| Formula | Space group | System | Method | Result |
|---|---|---|---|---|
| tetragonal WTiO<sub>4</sub> | I-4m2, no. 119 | F<sub>O</sub> center (next to 2 Ti and 1 W), 25% F-doped | PBEsol+DMFT | largest lasting moment of a d shell in the paramagnet 0.115 μB; largest instantaneous moment of a d shell 1.292 μB |
| tetragonal CaIrFeGe<sub>2</sub> | I-4m2, no. 119 | Sc<sub>Ca</sub> center, 1 out of 5 | PBEsol+DMFT | largest lasting moment of a d shell in the paramagnet 1.620 μB; largest instantaneous moment of a d shell 2.208 μB |
| Mo3Al2C | P4132 | (001) surface, 5.1 Å film | PBEsol+DMFT | largest lasting moment of a d shell in the paramagnet 0.230 μB; largest instantaneous moment of a d shell 1.815 μB; mass enhancement of the quasiparticles 1.146 |
| trigonal HfTi<sub>3</sub>Bi<sub>2</sub>P<sub>2</sub> | P3m1, no. 156 | (11-20)-oriented surface, 5.5 Å thick film | PBEsol+DMFT | largest lasting moment of a d shell in the paramagnet 0.168 μB; largest instantaneous moment of a d shell 1.643 μB; mass enhancement of the quasiparticles 1.159 |
| TiMnCoGe | F-43m | - | PBEsol+DMFT | largest lasting moment of a d shell in the paramagnet 0.070 μB; largest instantaneous moment of a d shell 1.776 μB |
| tetragonal MnIr<sub>3</sub> | I4/mmm, no. 139 | - | PBEsol+DMFT | largest lasting moment of a d shell in the paramagnet 2.545 μB; largest instantaneous moment of a d shell 3.047 μB |
| Ru4Ir4Co | - | (100) film, about 8 Å thick (on the ordered crystal's own axes) | PBEsol+DMFT | largest lasting moment of a d shell in the paramagnet 0.493 μB; largest instantaneous moment of a d shell 1.651 μB; mass enhancement of the quasiparticles 1.236 |
| cubic CrRh<sub>3</sub> | Pm-3m, no. 221 | - | PBEsol+DMFT | largest lasting moment of a d shell in the paramagnet 1.659 μB; largest instantaneous moment of a d shell 2.635 μB |
| CsRhSeS | R3m | - | PBEsol+DMFT | largest lasting moment of a d shell in the paramagnet 0.000 μB; largest instantaneous moment of a d shell 1.172 μB |
| orthorhombic VAlF<sub>5</sub> | Immm, no. 71 | (001)-oriented surface, 7.6 Å thick film | PBEsol+DMFT | largest lasting moment of a d shell in the paramagnet 2.981 μB; largest instantaneous moment of a d shell 3.004 μB |
| Ti3GaO | Cmcm | Zr substituting for Ti (site 2 of 2), 1 in 18 | PBEsol+DMFT | largest lasting moment of a d shell in the paramagnet 0.173 μB; largest instantaneous moment of a d shell 1.620 μB |
| tetragonal Fe<sub>5</sub>Co<sub>3</sub> | P4/mmm, no. 123 | - | PBEsol+DMFT | largest lasting moment of a d shell in the paramagnet 2.265 μB; largest instantaneous moment of a d shell 2.592 μB |
| monoclinic CoNi<sub>7</sub>Si<sub>2</sub>Ge<sub>2</sub> | Pm, no. 6 | - | PBEsol+DMFT | largest lasting moment of a d shell in the paramagnet 0.159 μB; largest instantaneous moment of a d shell 1.392 μB |
| Co2AgAl3 | P4/mmm | neutral Al vacancy (8-fold site), 24-atom cell | PBEsol+DMFT | largest lasting moment of a d shell in the paramagnet 0.112 μB; largest instantaneous moment of a d shell 1.333 μB |
| tetragonal Rh<sub>3</sub>NiAl<sub>2</sub> | P4/mmm, no. 123 | - | PBEsol+DMFT | largest lasting moment of a d shell in the paramagnet 0.670 μB; largest instantaneous moment of a d shell 1.167 μB; mass enhancement of the quasiparticles 1.958 |
| orthorhombic TaNb<sub>2</sub>Si<sub>6</sub> | C222, no. 21 | (001)-oriented surface, 6.6 Å thick film | PBEsol+DMFT | largest lasting moment of a d shell in the paramagnet 0.172 μB; largest instantaneous moment of a d shell 1.750 μB; mass enhancement of the quasiparticles 1.062 |
| NbW3Se5Te3 | P3m1 | neutral Li interstitial, 36-atom cell | PBEsol+DMFT | largest lasting moment of a d shell in the paramagnet 0.206 μB; largest instantaneous moment of a d shell 1.749 μB |
| Sc4ZrTaCo6 | I4/mmm | - | PBEsol+DMFT | largest lasting moment of a d shell in the paramagnet 0.411 μB; largest instantaneous moment of a d shell 1.473 μB; mass enhancement of the quasiparticles 1.662 |
| tetragonal Fe<sub>13</sub>Co<sub>3</sub> | P4/mmm, no. 123 | - | PBEsol+DMFT | largest lasting moment of a d shell in the paramagnet 1.916 μB; largest instantaneous moment of a d shell 2.403 μB |
| orthorhombic Mn<sub>2</sub>Fe<sub>3</sub>Co<sub>6</sub>Ge | Immm, no. 71 | - | PBEsol+DMFT | largest lasting moment of a d shell in the paramagnet 3.391 μB; largest instantaneous moment of a d shell 3.586 μB |
| orthorhombic Mn<sub>3</sub>FeP<sub>2</sub> | Pmc2<sub>1</sub>, no. 26 | Va<sub>Mn</sub><sup>0</sup> center (15-fold site), 24 atoms/cell | PBEsol+DMFT | largest lasting moment of a d shell in the paramagnet 2.426 μB; largest instantaneous moment of a d shell 2.882 μB |
| L21 MnCo<sub>2</sub>Sn | - | - | PBEsol+DMFT | largest lasting moment of a d shell in the paramagnet 3.512 μB; largest instantaneous moment of a d shell 3.669 μB |
| CaMnF6 | R-3 | - | PBEsol+DMFT | largest lasting moment of a d shell in the paramagnet 2.948 μB; largest instantaneous moment of a d shell 3.096 μB |
| trigonal Zr<sub>6</sub>PdTe<sub>2</sub> | P31m, no. 157 | Va<sub>Zr</sub><sup>0</sup> center (11-fold site), 27 atoms/cell | PBEsol+DMFT | largest lasting moment of a d shell in the paramagnet 0.032 μB; largest instantaneous moment of a d shell 0.889 μB |
| wolframite-type scandium niobate | P2/c, no. 13 | - | PBEsol+DMFT | largest lasting moment of a d shell in the paramagnet 0.068 μB; largest instantaneous moment of a d shell 1.353 μB |
| L21 MnRh<sub>2</sub>Al | - | - | PBEsol+DMFT | largest lasting moment of a d shell in the paramagnet 3.842 μB; largest instantaneous moment of a d shell 3.966 μB |
| trigonal Co<sub>2</sub>AuCu<sub>3</sub>Sn<sub>6</sub> | P312, no. 149 | Fe<sub>Co</sub> center (next to 2 Cu and 6 Sn), 1 out of 6 | PBEsol+DMFT | largest lasting moment of a d shell in the paramagnet 1.145 μB; largest instantaneous moment of a d shell 1.949 μB |
| orthorhombic Hf<sub>3</sub>GaC | Cmcm, no. 63 | Mn<sub>Hf</sub> center (14-fold site), 5.56% Mn-doped | PBEsol+DMFT | largest lasting moment of a d shell in the paramagnet 2.774 μB; largest instantaneous moment of a d shell 3.159 μB |
| tetragonal MnAl<sub>2</sub>Ga | P4<sub>2</sub>/mnm, no. 136 | - | PBEsol+DMFT | largest lasting moment of a d shell in the paramagnet 0.746 μB; largest instantaneous moment of a d shell 1.994 μB; mass enhancement of the quasiparticles 1.760 |
| stannite Cu2ZnGeSe4 | I-42m | Pd substituting for Cu, 1 in 8 | PBEsol+DMFT | largest lasting moment of a d shell in the paramagnet 0.023 μB; largest instantaneous moment of a d shell 0.462 μB |
| Hf2ZrCr2N5 | R-3m | - | PBEsol+DMFT | largest lasting moment of a d shell in the paramagnet 2.386 μB; largest instantaneous moment of a d shell 2.742 μB |
| tetragonal VPd<sub>5</sub>As | P4/mmm, no. 123 | - | PBEsol+DMFT | largest lasting moment of a d shell in the paramagnet 2.336 μB; largest instantaneous moment of a d shell 2.743 μB |